Simulation summary

Formula  Symmetry  Case  Method  Remark  Result
Ge2SnN4  Cc  -  LDA  -  conduction-band effective mass 0.13 mₑ
MnFeNi intermetallic  P3m1  -  GGA-PBEsol  -  lattice parameter a 2.427 angstrom; c-axis length 5.983 angstrom; mass density 9.220 g/cm3; mean nearest-neighbour (NN) spacing 2.369 angstrom; minimum atomic pair distance r_min 2.340 angstrom
fluorite-type nickel disilicide  -  Au_{Ni}, 1 in 8  LDA  -  lattice parameter a 5.443 angstrom; average distance from the impurity site to the 8 nearest atoms 2.496 angstrom; relative change in volume per atom 4.809 %
MnSb2F12  P-1  sheet, 2 layers  rVV10  -  cleaving energy 0.27 J m⁻²
PtNiAl2 intermetallic  Pmmm  -  r²SCAN  -  mean density of states in a window of roughly ±0.2 eV centred on E_F 0.359 states/eV per atom; average Fermi velocity 7.787 10⁵ m/s
ordered Sn0.0625Ge0.9375  P3m1  V_{Ge}⁰ (site 4 of 15), 48-atom cell  GGA-PBEsol  -  mean outward relaxation of the nearest neighbours around the defect -0.428 angstrom; maximum change in position of a host atom 0.480 angstrom
ScSb3Se2Te4  -  V_{Sb}⁰ (site 3 of 3) in a sheet, 20-atom cell  revPBE  doubtful  workfunction 4.90 eV
CdMgSSe  Pmm2  -  PBE0@PBE  -  theoretical E_gap 3.32 eV